Simulation summary

compound; space group; case; method; lowest optical phonon at the zone centre (negative if imaginary) [cm⁻¹]
rhombohedral germanium monoselenide; -; -; PBE; 100.2
Ti2Mo2C3Si; P63/mmc; -; SevenNet-0 (machine-learned potential); 44.45
La2ScTiO6; No. 123; -; MACE-MPA-0 (machine-learned potential); -114.1
Al2PSb; No. 115; -1.2% uniaxial strain along [100]; PBE+D3; 94.14